crystal & symmetry & case & functional & remark & result \\
\hline
vanadium molybdenum nitride (VMoN) & P4/nmm & - & PBEsol & without LO-TO splitting & highest Γ-point phonon frequency 625 cm^-1 \\
barium scandium gallium telluride (BaScGaTe$_4$) & P$\bar{4}$2m & lattice fixed to that of BaAlGaTe$_4$ & r2SCAN & - & lowest q = 0 optical phonon frequency ν$_{opt}$ (minus sign if imaginary) 25.76 cm^-1; average electronic part of the relative permittivity 6.864; direction-averaged n(0) 2.620; birefringence (n$_e$ − n$_o$) 0.268 \\
C4N6 & Cmce & at 6 GPa & r²SCAN+D3(BJ) & - & calculated E$_g$^dir 1.323 eV \\
Zr3CN & R-3 & - & HISS & - & calculated bandgap 0.00 eV \\
stannite Cu$_2$CdSiTe$_4$ & - & +1.5% equibiaxial strain in (001), other strain components zero & HSE06 & - & calculated bandgap 1.18 eV \\
lanthanum yttrium indium oxide (LaY$_3$In$_4$O$_{12}$) & Pm & - & PBEsol & - & heat of formation -2.59 eV per atom \\
intermetallic ScCdNi$_4$ & F$\bar{4}$3m & - & r2SCAN & - & lattice parameter a 6.812 angstrom; theoretical density 8.241 g cm⁻³; average distance from each atom to its closest neighbor 2.541 angstrom \\
CdZrSeO$_6$ & P312 & lattice fixed to that of CdTiSeO$_6$ & LDA+U & - & lowest q = 0 optical phonon frequency ν$_{opt}$ (minus sign if imaginary) -110.2 cm^-1 \\
Ti4InC2As & P-6m2 & - & PBEsol+DMFT & - & max. long-lived d moment (PM state) 0.069 μB; largest instantaneous d-electron local moment 1.562 μB; mass enhancement factor 1.104 \\
Ca2Os2Si2C & C2/m & - & r2SCAN & - & mean bond length at the Si site for 4-fold coordination 2.473 angstrom \\
RbF2 & I4/mmm & on the lattice of CsF2 & MS1 & - & mean density of states in a window of roughly ±0.2 eV centred on E$_F$ 1.488 states/eV per atom; mean magnitude of the group velocity on the Fermi surface 1.078 10⁵ m/s \\
SrMg4 & I4/m & - & WC & doubtful: it includes the strain energy of another functional's geometry & heat of formation -0.03 eV per atom \\
CuHg$_2$BSe$_4$ & I$\bar{4}$ & - & TM & - & calculated bandgap 0.00 eV \\
intermetallic Sc$_3$Cu$_2$Al & P4/mmm & - & vdW-DF-cx & - & mean density of states in a window of roughly ±0.2 eV centred on E$_F$ 0.660 states/eV per atom \\
intermetallic Nb$_8$Ag & I4/mmm & +1% equibiaxial strain in (001) & HSE06 & - & mean density of states in a window of roughly ±0.2 eV centred on E$_F$ 0.769 states/eV per atom; strain-induced change in total energy 2.532 meV/atom; half-trace of the in-plane stress tensor (compression negative) 2.147 GPa \\
Zn3In & I4/mmm & - & r²SCAN+SOC & - & calculated bandgap 0.00 eV \\
VWS3Se & P3m1 & - & HSE06+D3(BJ) & - & compression modulus 70 GPa \\
MgZn$_7$S$_2$O$_6$ & P3m1 & - & r²SCAN+D4 & doubtful: it includes the strain energy of another functional's geometry & energy of mixing ΔE$_{mix}$ (reference states: MgZn$_7$O$_8$ and MgZn$_7$S$_8$, both in space group P3m1) 45.08 meV/atom \\
YbLuCo4 & I-4m2 & - & PBEsol+SOC & 4f moments left out & mean density of states in a window of roughly ±0.4 eV centred on E$_F$ 1.214 states/eV per atom; maximum atom-resolved spin moment 1.215 μB; maximum magnitude of the site-projected orbital moment 0.098 μB; energy of mixing ΔE$_{mix}$ (reference states: YbCo$_2$ and LuCo$_2$, both in space group Fd$\bar{3}$m) -20.75 meV/atom \\
InP & P-6m2 & - & rMGGAC & - & mean density of states in a window of roughly ±0.2 eV centred on E$_F$ 0.434 states/eV per atom; mean magnitude of the group velocity on the Fermi surface 8.225 10⁵ m/s \\
KRbLaYTe$_4$ & P2/m & -1.6% equibiaxial strain in (001) & SOGGA & - & calculated E$_g$^dir 1.133 eV \\
zinc tin phosphide (ZnSnP$_2$) & P$\bar{4}$m2 & -1% equibiaxial strain in (001) & MACE-MPA-0 (machine-learned potential) & - & strain-induced change in total energy 1.491 meV/atom; half-trace of the in-plane stress tensor (compression negative) -1.024 GPa \\
NbCu2Al & P4mm & - & LDA (VWN) & - & calculated bandgap 0.00 eV \\
SrCa2Si & P4/mmm & - & r2SCAN & - & mean magnitude of the group velocity on the Fermi surface 3.836 10⁵ m/s; free-carrier plasma energy averaged over all directions 3.676 eV; ω$_p$ (basal plane) 3.678 eV; ħω_p,c 3.670 eV; bulk resistivity × MFP, directional mean 20.26 10⁻¹⁶ Ω m²; ρλ perpendicular to the c-axis 22.94 10⁻¹⁶ Ω m² \\
BaZn & Pm-3m & - & r2SCAN & - & V/N 34.1 Å3/atom \\
SrNbSbO$_6$ & Cm & - & MS1 & doubtful: it includes the strain energy of another functional's geometry & heat of formation -2.43 eV per atom \\
Rb$_2$SeCl$_4$I$_2$ & I4/mmm & - & HSE06 & - & calculated bandgap 2.08 eV \\
sodium lithium copper sulfide (NaLiCu$_2$S$_2$) & Imm2 & - & PBEsol & - & compression modulus 54 GPa \\
BaCaAs12 & Pm & - & MVS & - & mean density of states in a window of roughly ±0.4 eV centred on E$_F$ 0.239 states/eV per atom \\
BaSrCu2S2F2 & P4mm & +3.6% shear strain between [110] and [001] & r²SCAN+D4 & - & total (electronic + ionic) dielectric constant 12.5 \\
AgAuCuSbS4 & P222 & - & HSE06 & - & heat of formation 0.02 eV per atom \\
iron nickel germanide (FeNi$_4$Ge$_3$) & P4/mmm & - & r2SCAN & - & total magnetic moment per atom 0.51 Bohr magnetons per atom \\